GGA-PBEsol predicts that the (100) surface of ZrO2 in P42/nmc (14.3 Å film) (remark: doubtful: the cells may differ in a second way, such as a distortion that only some of them made, so their differences needn't come from the stated change) has a mean distance to the nearest neighbour of 2.035 Å, a distance between the film's outermost nuclei of 13.10 Å and a shortest distance between two atoms of 1.995 Å.